Calculations on the hafnium-vacancy pair (Hf_In–V_Ga) in InGaZnO4 (P2/m) (Ga and Zn ordered in rows, charge -2, on the In site with 6 O at 2.15 to 2.21 Å, atom: O with 1 Ga at 1.80 Å and 2 Zn at 1.88 to 2.01 Å, 2.2 Å from the defect) with PBEsol ΔSCF on r2SCAN geometries (remark: such values missed their lab check) yield a ΔEB(O 1s) relative to the same site in the perfect lattice of -1.74 eV and an O 1s core-level shift with respect to the site-averaged pristine bulk value of -1.48 eV.
Calculations on an O atom (bonded to 3 Hf at 2.03 to 2.57 Å and 1 Ti at 2.16 Å; 2.4 Å into the monoclinic HfO2(001) from the electrode's outer plane) in a stack of MIM structure with a monoclinic HfO2(001) dielectric and TiN(111) electrodes with r2SCAN ΔSCF (remark: atoms' shifts narrowly missed their lab check; one small model of the interface; the shift's zero is unsure by a few tenths of an eV) yield a ΔEB(O 1s) relative to the m-HfO2(001) average taken 3–5.5 Å from the metal electrode of -0.68 eV.
Calculations on an O atom (neighbours Ga at 1.83 Å (which has 4 O), Ga at 1.84 Å (4 O), Zn at 2.08 Å (5 O); 2.86 Å from the defect) at an O vacancy holding one H (charge -1; as H on metal; the missing O was bonded to 1 In and 2 Ga; nearest metals Ga at 1.8 Å, Ga at 2.0 Å, Ga at 2.8 Å, In at 3.0 Å and Zn at 3.3 Å) in amorphous In-Ga-Zn oxide (In:Ga:Zn = 1:3:2) with r2SCAN ΔSCF (remark: not checked against measurements; a learned potential made the glass; metals trap two of the electrons, and in HSE06 such forms are almost never as stable as charge +1; includes a lasting rearrangement of the glass; without the cell's charged background, about 0.2 eV higher per unit of positive charge) yield a core-electron binding energy shift ΔCEBE of O 1s from the O mean in the defect-free film of -0.49 eV.
Calculations on an O atom (neighbours Zn at 1.91 Å (which has 3 O), Zn at 1.95 Å (4 O), Zn at 2.00 Å (4 O), Zn at 2.07 Å (5 O); 2.73 Å from the defect) at an O vacancy (charge 0; the missing O was bonded to 1 In and 3 Zn; nearest metals In at 1.9 Å, Zn at 2.0 Å, Zn at 2.5 Å, Zn at 2.6 Å and Zn at 3.3 Å) in amorphous In-Zn oxide (In:Zn = 1:2) with r2SCAN ΔSCF (remark: not checked against measurements; a learned potential made the glass; the structure isn't a minimum in HSE06; includes a lasting rearrangement of the glass) yield a core-electron binding energy shift ΔCEBE of O 1s from the O mean in the defect-free film of 0.61 eV.